Simulation summary

Within hybrid DFT (HSE06), W on Ga's site in β-Ga2O3 (C2/m) (charge +2, spin 1/2, on the Ga site with 6 O at a mean 2.00 Å, about Cs symmetry, nucleus: W with 6 O at 1.91 to 2.07 Å, part of the defect and with the most spin) is found to have an integrated spin magnetization in the atom's Voronoi volume of 0.760 electrons, an atomic s spin population ρ_s (PAW sphere) of 0.057 electrons, a p-orbital spin population in the atom's PAW sphere of 0.002 electrons, a N_d↑ − N_d↓ in the atom's PAW sphere of 0.748 electrons and a f-projected spin magnetization within the atom's PAW sphere of 0.001 electrons. The band of the Si-Cl stretch of Cl bonded to Si (one mode per cell) at the reacting site before the step SiH2Cl* → SiH* + HCl(g) (at two bonded surface atoms (Si-SiH2Cl and Si-H)) on otherwise hydrogen-terminated Si(110) surface (1.3 nm² surface cell) was studied in rev-vdW-DF2, where its harmonic frequency equals 509 cm⁻¹. an isolated pair of neutral Sc and Pd atoms (lowest electronic state found, relative to the separate atoms) was studied in scalar-relativistic r²SCAN (remark: not checked against measurements), where its two-body interaction energy at 2 Å separation equals -2.987 eV. Cu on Ti's site in anatase TiO2 (I41/amd) (charge +1, spin 2, about Cs symmetry, nucleus: O with 2 Ti at 1.91 to 1.93 Å and 1 Cu at 1.94 Å, 1.94 Å from the atom with the most spin) was studied in DD-PBE0 on HSE06 geometries (remark: a lower, rearranged state exists), where its ¹⁷O A_iso equals -15.6 MHz, its anisotropic ¹⁷O hyperfine coupling constant b (A∥ = a + 2b) equals -5.20 MHz, its ¹⁷O NQCC equals -4.00 MHz and its integrated spin magnetization in the atom's Voronoi volume equals 0.132 electrons. Within r²SCAN ΔSCF on r²SCAN+rVV10 geometries, a surface Hf atom (bonded to 6 O, and to F of the adsorbate; 3.3 Å below the adsorbate-free surface's top heavy atom) beside intact adsorbed BF3 on a-HfO2 (6.7 OH/nm²) (surface coverage 0.84 nm⁻²) (remark: its lab check passed, but had no case like this; one small patch, and a learned potential made the glass; its calibration, in a metal, may not carry over; a bond of the surface opens; less sure for a transition metal in a compound) is found to have a Hf 4f7/2 binding energy (referenced to the vacuum level of the adsorbate-free surface, calibrated to one measured line) of 20.94 eV. Within ωB97M-V/SMD//B3LYP-D4 with 12 explicit outer waters, aqueous [Al(C2F3O2)(H2O)5]²⁺ (octahedral, singlet, ligand bound by 1 carboxyl O; ligand, in any protonation state: trifluoroacetate) is found to have a total intrinsic atomic orbital (IAO) charge on the outer waters of 0.81 e. the gas-phase reaction Hf(CH3)2Cp2 → Hf(cyclo[CCHCHCHCH])(CH3)Cp + CH4 was studied in optB88-vdW//PBE0-D3(BJ) (remark: the same calculation in ωB97M-V missed its lab check on main-group barriers), where its activation enthalpy of an individual reaction step at 298 K equals 227.8 kJ mol⁻¹. Within r²SCAN-D4//PBE0-D3(BJ), the gas-phase reaction SiCl3(OSiH3) → SiCl3 + OSiH3 (remark: not checked against measurements) is found to have a bond strength as the dissociation enthalpy at T = 298 K of 525.5 kJ mol⁻¹. Within DFT-PBEsol, Mn_2 on single-layer WSe2 (most stable configuration found, no reaction with the surface) (remark: the same calculation in r2SCAN+rVV10 missed its lab check) is found to have an average adatom–adatom binding energy per atom of the cluster, isolated-adatom reference (positive = attractive) of 0.48 eV, an energy to remove one atom from the cluster as an isolated adatom of 0.95 eV and an E_b = (E_slab + n E_atom − E_cluster/slab)/n of 1.27 eV. Within r²SCAN-D4//ωB97X-D3(BJ), gaseous Mo(CO)5 (name: pentacarbonylmolybdenum) (remark: not checked against measurements) is found to have a VEA of 1.86 eV, an EA_adiab of 2.14 eV and a VDE of the anion of 2.26 eV. Pca2₁ ZrO2 with 3.12% Mg on cation sites, compensated by vacancies on 1.56% of O sites ((001)-oriented film at -1% epitaxial strain, biaxial, one Zr31MgO63 special quasirandom structure, uniform switching in which polar layers become spacers and vice versa) was studied in DFT (LDA) (remark: not checked against measurements), where its energy barrier for polarization reversal equals 40.4 meV per formula unit, its energy of the switched state referenced to the as-built state, dopants staying on the same sites equals 23.7 meV per formula unit and its c-axis spontaneous polarization, half the polarization change on switching equals 54.4 μC/cm². Within DD-PBE0 on HSE06 geometries, the H_i-N_O complex in alpha-quartz silicon(IV) oxide (charge -1, spin 1/2, about C1 symmetry, nucleus: Si with 4 O at 1.66 to 1.70 Å, 2.29 Å from the atom with the most spin) (remark: this charge is never the stable one) is found to have an integrated spin magnetization in the atom's Voronoi volume of 0.282 electrons.